DFT results

We ran DFT-r2SCAN on Sr2Pt7In12 in P-6 and found that its E_f is -0.67 eV/atom.
When Na3Th2NpN6 in C2/m is calculated with DFT-r2SCAN, the E_f is -1.12 eV/atom.
When V6Rh5Pt in Immm is calculated with DFT-r2SCAN, the E_f is -0.46 eV/atom.
When C22H30NiS4 in P-1 is calculated with r²SCAN+rVV10, the E_f is -0.09 eV/atom.
We ran DFT-r2SCAN on La3Ir2Ge4 in C2/m and found that its E_f is -0.91 eV/atom.
When AsSeS in C2/m is calculated with r²SCAN+rVV10, the E_f is -0.03 eV/atom.
We ran DFT-r2SCAN on CaTiN2 in P4/nmm and found that its E_f is -1.64 eV/atom.
We ran DFT-r2SCAN on Mo6PtGe in Pm-3 and found that its E_f is -0.15 eV/atom.
When PuBr4 in C2/m is calculated with r²SCAN+rVV10, the E_f is -1.55 eV/atom.
When KCa2NpO6 in R3 is calculated with DFT-r2SCAN, the E_f is -2.88 eV/atom.
When NaMnBi in P4/nmm is calculated with r²SCAN+rVV10, the E_f is -0.34 eV/atom.
When Li4CuNi3O8 in C2/m is calculated with r²SCAN+U, the E_f is -1.42 eV/atom.